Formula & Case & Method & Remark & Surface stress along the 6.76 Å cell edge (tensile positive) [N/m] & in-plane surface stress normal to the 6.76 Å lattice vector (positive = tensile) [N/m] & Absolute shear surface stress along the 6.76 Å lattice vector [N/m] \\
\hline
unsupported 5-cation-layer ZrO$_{2}$ ($\bar{1}$11) slab cleaved from the monoclinic P21/c phase & 4 O removed per 44 Å² of each surface, with 2 F added in place of each & r2SCAN+rVV10 & not checked against measurements & -0.43 & -1.30 & 0.62 \\